Simulation summary

Crystal  Space group  Case  Method  Result
Sr2OIBr  Ima2  -  DFT (r2SCAN)  volume 30.2 Å³/atom
Ga3AlPBi3  Pmm2  -  hybrid DFT (HSE06)  shear modulus (Hill average) 30.11 GPa; Young's modulus (Hill average) 75.52 GPa; Poisson's ratio (Hill average) 0.254; longitudinal speed of sound in a polycrystal 3.758 km/s; transverse speed of sound in a polycrystal 2.158 km/s; elastic Debye temperature 233.1 K
Mg5S4Te  I-4m2  +1% biaxial strain in the (001) plane  HISS  calculated smallest direct gap 3.292 eV
V5Ni  Cmmm  at 1.5 GPa  PET-OMat-S (machine-learned potential)  lowest optical phonon at the zone centre (negative if imaginary) 145.2 cm⁻¹